Calculated properties

## AsNa6PS4Se4 [P1, triclinic], +1% biaxial (001) strain at constant perpendicular cell length
DFT (PBEsol) results
hole mass (harmonic mean over directions): 0.875 m_e
energy relative to the unstrained cell: 0.325 meV/atom
mean in-plane stress, positive in tension: 0.533 GPa

## AuO2Rb [Cmcm, orthorhombic], +2.4% biaxial (001) strain at constant perpendicular cell length
DFT (LDA) results
calculated smallest direct gap: 1.872 eV

## Na2O6SnW [R-3, rhombohedral], +1.5% (0001) biaxial strain
DFT (PBEsol) results
lattice constant a: 5.572 Å
lattice constant c: 13.39 Å
density: 6.151 g/cm³
mean distance to the nearest neighbour: 2.036 Å
shortest distance from Na to its first shell of neighbours: 2.416 Å
longest distance from Na to its first shell of neighbours: 2.416 Å

## In2GaAl3N6 [P31m], +1.2% uniaxial strain along [0001]
DFT (PBE) results
mean electron effective mass: 0.17 electron masses

## Bi3SbTe6 [R3m, rhombohedral], -3% (0001) biaxial strain
PET-MAD-S 1.6+D3(BJ) (machine-learned potential) results
energy relative to the unstrained cell: 11.46 meV/atom
mean in-plane stress, positive in tension: -1.889 GPa

## ordered SrHf0.5Zr0.5O3 [P4/mmm, tetragonal]
DFT (PBEsol) results
volume: 14.0 Å³ per atom

## Cd2SbI, sheet
hybrid DFT (HSE06) results
remark: doubtful
ionization potential: 4.42 eV

## Ge2N4Si [Cc, monoclinic]
DFT (PBEsol) results
volume: 10.7 Å³ per atom

## C3Hf3N4Nb4 [Cm, monoclinic]
DFT (r2SCAN) results
shortest distance from N to its first shell of neighbours: 2.170 Å
longest distance from N to its first shell of neighbours: 2.354 Å

## ordered Mg3Sb1.5As0.5 [R-3m, rhombohedral], pressurized to 4 GPa
DFT (PBEsol) results
volume: 25.3 Å³ per atom

## TaNi3Cu3Ga [Pmmm], at 4 GPa
AM05 results
volume: 11.8 Å³ per atom

## Ir2ZnSi2 [P-3m1]
DFT (PBE) results
remark: doubtful
lattice constant c: 5.455 Å